Task: estimate the rev-vdW-DF2//r2SCAN+rVV10 result for the reaction MoO2Cl2 → MoOCl2* + O* at a full inhibitor layer of butanethiol (bound by BuSH → C4H9S* + H*; 4.4 per nm²), less one molecule per cell, on bare NiSi(010), in the setting Pnma, whose b is the shortest axis (1.13 nm² cell) (remark: not checked against measurements; from a constrained structure, not a true saddle; the reference layer relaxed to a lower form; the slab has a lower form; the top may be a constrained point on the way into the layer).
Answer: apparent activation energy relative to the separated reactants -0.17 eV and ΔE_TS, inhibited minus uninhibited surface, each at its best site 1.47 eV

Task: estimate the r2SCAN+rVV10 result for the reaction GaCl3 → GaCl2* + Cl* at a full inhibitor layer of (dimethylamino)trimethylsilane (bound by SiMe3(NMe2) + H* → SiC3H9* + C2H7N; 2.5 per nm²) on amorphous HfO₂ surface with an OH density of 6.7 nm⁻² (simulation cell cross-section 1.19 nm²) (remark: not checked against measurements; one patch of a glass that a learned potential made).
Answer: apparent activation energy relative to the separated reactants -0.71 eV, activation energy from the adsorbed state 1.23 eV, ΔE_TS, inhibited minus uninhibited surface, each at its best site 1.04 eV and reaction energy from the separated reactants to the adsorbed products -0.72 eV

Task: estimate the optB88-vdW//r2SCAN+rVV10 result for the reaction [C4H9S]* + AlMe2(OiPr) → Me* + [C4H9S]AlMe(OiPr) (AlMe2(OiPr) = isopropoxodimethylaluminium) at a full inhibitor layer of butanethiol (bound by BuSH → C4H9S* + ½ H2; 6.1 per nm²) on bare W(110) (1.48 nm² cell) (remark: not checked against measurements; an inhibitor lifts off the surface, over an unknown barrier; from a constrained structure, not a true saddle).
Answer: apparent activation energy relative to the separated reactants 3.06 eV and activation energy from the adsorbed state 3.57 eV

Q: What does r2SCAN+rVV10 give for the reaction Ru(chd)(CO)3 → Ru(chd)(CO)2* + CO* (Ru(chd)(CO)3 = tricarbonyl(1,3-cyclohexadiene)ruthenium) at a full inhibitor layer of butanethiol (bound by BuSH → C4H9S* + ½ H2; 6.1 per nm²) on clean Cu(111) (simulation cell cross-section 1.48 nm²) (remark: not checked against measurements; a surface atom is drawn up, over an unknown barrier; from a constrained structure, not a true saddle)?
A: The apparent activation energy relative to the separated reactants is 4.27 eV, the activation energy from the adsorbed state is 4.64 eV and the ΔE_TS, inhibited minus uninhibited surface, each at its best site is 5.32 eV.